Calculated properties

compound & case & method & remark & result \\
\hline
GaN & tin dopant on a gallium site next to a magnesium dopant on a gallium site, in the q = 0 charge state & DFT (r2SCAN) & such values missed their lab check & defect-induced change in the 1s binding energy of one nitrogen atom 1.2 Å from the center of the defect (initial-state model, relative to the perfect crystal) -0.22 eV; defect-induced change in the 1s binding energy of one nitrogen atom 2.1 Å from the center of the defect (initial-state model, relative to the perfect crystal) -0.62 eV; ΔE$_{B}$(N 1s) relative to the perfect crystal (initial state, mean of 2 atoms 2.6 Å from the defect centre) 0.43 eV; ΔE$_{B}$(N 1s) relative to the perfect crystal (initial state, mean of 2 atoms 3.2 Å from the defect centre) -0.85 eV; defect-induced change in the 1s binding energy of one nitrogen atom 3.5 Å from the center of the defect (initial-state model, relative to the perfect crystal) 0.43 eV; defect-induced change in the 1s binding energy of one nitrogen atom 4.5 Å from the center of the defect (initial-state model, relative to the perfect crystal) -0.06 eV \\
AlN & zinc dopant on an aluminum site next to a carbon dopant on a nitrogen site, in the q = 0 charge state & DFT (r2SCAN) & such values missed their lab check; the ground state's spin is unsure & ΔE$_{B}$(N 1s) relative to the perfect crystal (initial state, mean of 3 atoms 2.5 Å from the defect centre) 0.09 eV; ΔE$_{B}$(N 1s) relative to the perfect crystal (initial state, mean of 3 atoms 3.9 Å from the defect centre) 0.24 eV; defect-induced change in the 1s binding energy of one nitrogen atom 4.0 Å from the center of the defect (initial-state model, relative to the perfect crystal) 0.16 eV \\
hexagonal BN & silicon dopant on a boron site next to an oxygen dopant on a nitrogen site, using measured cell parameters, net charge -2 & DFT (r2SCAN) & such values missed their lab check & defect-induced change in the 1s binding energy of one nitrogen atom 3.7 Å from the center of the defect (initial-state model, relative to the perfect crystal) -1.96 eV; defect-induced change in the 1s binding energy of one nitrogen atom 3.8 Å from the center of the defect (initial-state model, relative to the perfect crystal) -1.90 eV; ΔE$_{B}$(N 1s) relative to the perfect crystal (initial state, mean of 2 atoms 3.9 Å from the defect centre) -2.12 eV \\